Simulation summary

| crystal | space group | case | functional | remark | result |
|---|---|---|---|---|---|
| Hf$_2$Se$_3$Te | #6 | - | DFT (PBEsol) | - | N(E) within ~0.2 eV of E$_F$ 0.114 states/eV per atom |
| Pd2CuIn | P3m1 | - | SCAN+rVV10 | - | N(E) within ~0.2 eV of E$_F$ 0.441 states/eV per atom; avg. Fermi velocity v$_F$ 5.830 10⁵ m/s |
| Ag$_3$O$_4$ | - | (010)-oriented film, ~9 Å thick | DFT-LDA | - | N(E) within ~0.2 eV of E$_F$ 0.591 states/eV per atom |
| Ba$_2$SrMg(110) | #123 | thickness t = 12.2 Å | r2SCAN+SOC | doubtful | N(E) within ~0.2 eV of E$_F$ 1.279 states/eV per atom |
| Y$_4$SnTe$_4$ | #12 | - | SCAN+rVV10 | - | N(E) within ~0.2 eV of E$_F$ 0.082 states/eV per atom |
| BaLa$_2$Co(11-20) | #160 | thickness t = 6.1 Å | HSEsol | - | N(E) within ~0.2 eV of E$_F$ 0.895 states/eV per atom |
| Nb$_2$WMo$_8$(001) | #12 | thickness t = 20.4 Å | SG4 | - | N(E) within ~0.2 eV of E$_F$ 0.712 states/eV per atom |
| LaTiSb$_2$(101) | #129 | thickness t = 11.9 Å | r2SCAN+SOC | - | N(E) within ~0.2 eV of E$_F$ 0.938 states/eV per atom |